AM05 gives CsInBr3 [Fm-3m] (on the lattice of CsInCl3) an electronic density of states near the Fermi level (within about 0.2 eV) of 0.187 states/eV per atom.